DFT results

Within DFT-LDA, W4S5Se3 (space group Cm) (ordered Cm structure with 25% unlike-atom pairs) (remark: doubtful: it includes the strain energy of another functional's geometry) is found to have a total energy minus that of the Cm configuration in which 35% of pairs are unlike of -0.988 meV per atom.